formula; space group; functional; remark; result
La2NbAg; Fm-3m; r²SCAN; -; "maximum local moment m_max 2.02 μB; magnetisation μ0M 0.00 T; magnitude of the spin polarization at the Fermi level 0.00 %; energy change from FM to the most stable non-FM ordering -22 meV per magnetic atom"
CuZn2FeO4; P-3m1; HSE; -; "maximum local moment m_max 4.09 μB; magnetisation μ0M 0.00 T; energy change from FM to the most stable non-FM ordering -4 meV per magnetic atom"
Ti4MnAl3; P4/mmm; GGA-PBEsol; -; "maximum local moment m_max 0.73 μB; magnetisation μ0M 0.02 T; magnitude of the spin polarization at the Fermi level 5 %; energy change from FM to the most stable non-FM ordering 4 meV per magnetic atom"
Ba3Sc2Ir2O12; Pn-3m; r²SCAN; -; "maximum local moment m_max 1.06 μB; magnetisation μ0M 0.00 T; energy change from FM to the most stable non-FM ordering -102 meV per magnetic atom"
Mn13Pd7Ga; Imm2; r²SCAN; -; "maximum local moment m_max 3.95 μB; magnetisation μ0M 0.15 T; magnitude of the spin polarization at the Fermi level 2 %; energy change from FM to the most stable non-FM ordering -250 meV per magnetic atom"
YCo3Ti2N4; C2/m; r²SCAN; the magnetic order is undecided; "maximum local moment m_max 2.13 μB; magnetisation μ0M 0.52 T; magnitude of the spin polarization at the Fermi level 37 %; energy change from FM to the most stable non-FM ordering 0.0 meV per magnetic atom"
SrMn2PtTe6; P1; r²SCAN; -; "maximum local moment m_max 4.38 μB; magnetisation μ0M 0.00 T; magnitude of the spin polarization at the Fermi level 0.00 %; energy change from FM to the most stable non-FM ordering -95 meV per magnetic atom"
W4Fe2Ge; Cmmm; r²SCAN; -; "maximum local moment m_max 2.26 μB; magnetisation μ0M 0.00 T; magnitude of the spin polarization at the Fermi level 0.00 %; energy change from FM to the most stable non-FM ordering -23 meV per magnetic atom"